{"compound": "C", "space_group": "Fd-3m", "system": "Mg on C's site next to O on C's site, charge +2, spin 1, about C3v symmetry, nucleus: C with 4 C at 1.48 to 1.55 Å, 1.48 Å from the atom with the most spin, mean of 3 alike", "method": "PBEsol on HSE06 geometries", "¹³C isotropic hyperfine parameter a_iso [MHz]": -5.09, "dipolar ¹³C hyperfine coupling constant T (A∥ = a_iso + 2T) [MHz]": 1.15, "local spin population from Voronoi analysis [electrons]": 0.011}
{"compound": "4H-SiC", "space_group": "P63mc", "system": "S on C's site next to vanadium (V, which isn't a vacancy) on Si's site, 4H polytype, charge +1, spin 1, on the quasi-cubic site of C and the quasi-cubic site of Si, about C3v symmetry, nucleus: C with 4 Si at 1.93 to 1.95 Å and 1 V at 2.48 Å, 2.48 Å from the atom with the most spin", "method": "DD-PBE0 on HSE06 geometries", "¹³C isotropic hyperfine parameter a_iso [MHz]": -2.85, "dipolar ¹³C hyperfine coupling constant T (A∥ = a_iso + 2T) [MHz]": 0.21, "local spin population from Voronoi analysis [electrons]": 0.018}